Computed values

Ag2Au3S5 (space group C2/m); HSE06 hybrid DFT; theoretical VBM–CBM gap: 1.00 eV
PbTeI$_{2}$ (space group P2$_{1}$/m, #11); HSE06 hybrid DFT; theoretical VBM–CBM gap: 0.00 eV